First-principles data

hexagonal Ag2Al3La [P6/mmm], neutral aluminum self-interstitial (Al_i), 36 atoms/cell by DFT-PBEsol → density of states within about 0.4 eV of the Fermi level 0.360 states/eV per atom
monoclinic C7Hf6V [C2/m] by DFT-r2SCAN → density of states within about 0.4 eV of the Fermi level 0.214 states/eV per atom
hexagonal ordered HfAs0.5P0.5 [P6_3/mmc], neutral vacant arsenic site (Va_As), 32 atoms/cell by DFT-HSE06 → density of states within about 0.4 eV of the Fermi level 0.271 states/eV per atom
tetragonal Cu3Rh [I4/mmm], iron replacing copper (Fe_Cu) (site 1 of 2), 1-in-24 replacement by DFT-r2SCAN → density of states within about 0.4 eV of the Fermi level 0.690 states/eV per atom, spin polarisation near the Fermi level -14.96 %, net spin moment of the cell 5.855 μB, largest spin moment on one atom 3.409 μB
hexagonal ordered Hf0.5Ti0.5Pd2Al [P-6m2] by HSE12s → density of states within about 0.4 eV of the Fermi level 0.469 states/eV per atom
MoPt2-type Pt2W, aluminum replacing platinum (Al_Pt), 1-in-18 replacement by DFT-PBEsol → density of states within about 0.4 eV of the Fermi level 0.535 states/eV per atom
tetragonal ordered Ta5Ge2.5Si0.5 [I422] by BEEF-vdW → density of states within about 0.4 eV of the Fermi level 0.399 states/eV per atom
tetragonal CuGa2Rh4Y [P4/mmm], neutral vacant yttrium site (Va_Y), 32 atoms/cell by DFT-PBEsol → density of states within about 0.4 eV of the Fermi level 0.682 states/eV per atom
trigonal AsB3N2 [P3m1], neutral vacant arsenic site (Va_As) (site 1 of 2), 48 atoms/cell by GFN1-xTB (tight binding) → density of states within about 0.4 eV of the Fermi level 0.093 states/eV per atom
tetragonal AuPd9Sn2 [P4/mmm], neutral vacant palladium site (Va_Pd) (site 4 of 4), 24 atoms/cell by DFT-HSE06 → density of states within about 0.4 eV of the Fermi level 0.448 states/eV per atom
orthorhombic BPd2 [Pnnm], gallium replacing palladium (Ga_Pd), 1-in-16 replacement by TM → density of states within about 0.4 eV of the Fermi level 0.246 states/eV per atom
trigonal Co3Cu [P3m1] by DFT-r2SCAN → density of states within about 0.4 eV of the Fermi level 0.690 states/eV per atom, spin polarisation near the Fermi level -61.82 %, largest spin moment on one atom 1.801 μB
triclinic HgPb2Sn3Te6 [P-1] by DFT-HSE06 → density of states within about 0.4 eV of the Fermi level 0.256 states/eV per atom
monoclinic Au5In [P2/m], neutral vacant gold site (Va_Au) (site 2 of 3), 36 atoms/cell by BEEF-vdW → density of states within about 0.4 eV of the Fermi level 0.304 states/eV per atom
Zr2Sb [I4/mmm], neutral Zr vacancy (5-fold site), 30-atom cell by DFT-HSE06 → density of states within about 0.4 eV of the Fermi level 0.580 states/eV per atom
Cu12Al3Sn [P-6m2] by DFT-PBEsol → density of states within about 0.4 eV of the Fermi level 0.288 states/eV per atom
Co3Pd2Ni5 [Cm] by DFT-HSE06 (remark: doubtful: the cells may be in different spin or electronic states, so their differences needn't come from the stated change) → density of states within about 0.4 eV of the Fermi level 0.373 states/eV per atom, spin polarisation near the Fermi level -38.24 %, largest spin moment on one atom 2.327 μB
orthorhombic AuSr2 [Pnnm], neutral strontium self-interstitial (Sr_i), 24 atoms/cell by DFT-PBEsol → density of states within about 0.4 eV of the Fermi level 0.736 states/eV per atom
orthorhombic B2CaRh2 [Fddd], neutral antisite calcium on the rhodium sublattice (Ca_Rh), 30 atoms/cell by DFT-PBEsol → density of states within about 0.4 eV of the Fermi level 0.324 states/eV per atom
cubic CoGaPdTi [F-43m], iron replacing cobalt (Fe_Co), 1-in-8 replacement by r2SCAN+rVV10 → density of states within about 0.4 eV of the Fermi level 0.381 states/eV per atom, spin polarisation near the Fermi level 37.24 %, net spin moment of the cell 14.11 μB, largest spin moment on one atom 1.857 μB
tetragonal Ba2O9V5 [P4/mmm], phosphorus replacing oxygen (P_O) (site 4 of 4), 1-in-18 replacement by SG4 → density of states within about 0.4 eV of the Fermi level 0.415 states/eV per atom
rhombohedral Al8Mn5, chromium replacing aluminum (Cr_Al) (next to 9 Al and 3 Mn), 1-in-16 replacement by DFT-r2SCAN (remark: doubtful: the cells may be in different spin or electronic states, so their differences needn't come from the stated change) → density of states within about 0.4 eV of the Fermi level 0.511 states/eV per atom, spin polarisation near the Fermi level -19.97 %, net spin moment of the cell 20.07 μB, largest spin moment on one atom 3.564 μB
Heusler Co2FeGe, zinc replacing cobalt (Zn_Co), 1-in-16 replacement by rev-vdW-DF2 → density of states within about 0.4 eV of the Fermi level 1.132 states/eV per atom, net spin moment of the cell 42.07 μB, largest spin moment on one atom 2.792 μB
cubic ordered Hf0.5Zr0.5V2 [F-43m], sodium replacing hafnium (Na_Hf), 1-in-4 replacement by DFT-r2SCAN → density of states within about 0.4 eV of the Fermi level 1.440 states/eV per atom